the transition state of the gas-phase ligand exchange Rh(C2H4)2(acac) + SiH3N(CH3)2 → Rh(N(CH3)2)(C2H4)2 + SiH3OC(CH3)(CHC(CH3)(O)) (singlet path, step 1 of 2; acac: acetylacetonate) was studied in ωB97X-D3(BJ), where its Si-O distance (bond that the reaction forms) equals 1.83 Å and its Si-O Mayer bond order (bond that the reaction forms) equals 0.66.
Within rev-vdW-DF2 on r2SCAN+rVV10 geometries, the reaction Zn-O + NH3 → Zn-NH2 + H-O of one molecule with one Zn-O bond in ZnSnO3 with an amorphous structure (reaction at Zn in 4-fold O coordination, cleaving a representative 1.91 Å bond to O that is linked to 2 Zn and 1 Sn at 103° and 117° to the cleaved bond) (remark: barely checked against measurements; a learned potential made the glass; other bonds change too; probably about 0.2 eV too low, to judge by coupled cluster on molecules; the search is unsure in glasses with a metal; includes a lasting rearrangement of the glass) is found to have a transition-state energy (relative to the free gas and the empty glass) of 2.09 eV.
Rh on Sn's site in rutile SnO2 (space group P42/mnm) (charge +1, spin 1, about D2h symmetry, nucleus: Rh with 6 O at 1.94 to 1.96 Å, part of the defect and with the most spin) was studied in DD-PBE0 on HSE06 geometries, where its net spin on the atom (in its Voronoi cell) equals 1.166 electrons.
Within r2SCAN+rVV10, a short-circuited TiN(111)/Hf0.5Zr0.5O2(001)/TiN(111) capacitor with a polar Pca2_1 film and Ti-terminated electrodes (8 cation planes thick, ordered alloy, rock-salt TiN strained to fit the film, abrupt single-domain model, polarization counted from cubic fluorite, polarized from bottom to top, with one added H atom between cation planes 7 and 8 from the bottom, one per 79 Å², neutral cell, planes counted from the interface that the polarization points away from) (remark: not checked against measurements; the film became distorted at an interface) is found to have a mean cation Bader charge in cation plane 1 of 2.19 e, a mean cation Bader charge in cation plane 2 of 2.67 e, a mean cation Bader charge in cation plane 3 of 2.67 e, a mean cation Bader charge in cation plane 4 of 2.67 e, a mean cation Bader charge in cation plane 5 of 2.67 e and a mean cation Bader charge in cation plane 6 of 2.64 e.
the transition state of the gas-phase ligand exchange SiBr(CH3)3 + Al(CH3)3 → Si(CH3)4 + Al(CH3)2Br (singlet path) was studied in ωB97X-D3(BJ), where its magnitude of the imaginary frequency equals 240 cm-1 and its total Hirshfeld charge on the first reactant's atoms equals 0.13 e.
Within rev-vdW-DF2, the band of the antisymmetric Ru-C stretch of CH bonded to two C and Ru (the lower in wavenumber of 2 such; 3 modes per cell) at the reacting site after the step RuCp2 → C10H9Ru* + H* (RuCp2 dissociates at a C-H bond of a ring) on Ru(0001), with a quarter layer of O in hcp hollows (2×2) (1.0 nm² cell) (remark: the product may have lower forms) is found to have a mean length of the stretching bonds of 2.188 Å.
An N atom (in H3N2; bonded to H and N, and to In of the surface) of the adsorbed product of the step N2H4 → NHNH2* + H* (N2H4 dissociates at a bond to H) on bare InAs(110) (coverage 0.64 per nm²) was studied in PBEsol ΔSCF on r2SCAN+rVV10 geometries (remark: not checked against measurements; the product may have lower forms), where its core-level N 1s binding-energy shift (relative to N bonded to 2 H and N in gaseous N2H4) equals -3.38 eV.
Within hybrid DFT (HSE06), interstitial O near the interface of HfO2/SiO2 on Si(110) (0.9 Å into the amorphous SiO2 from interface 3, the second interface of SiO2 with HfO2, bonded to 1 Hf + 1 O + 1 Si at charge 0, bonded to 1 Hf + 1 Si at charge -2) (remark: one site in one model) is found to have a net spin moment (charge state -2) of 0.00 μB, a length of the O atom's shortest bond, to Si (charge state -2) of 1.784 Å and an intrinsic atomic orbital (IAO) charge of the O atom (charge state -2) of -0.79 e.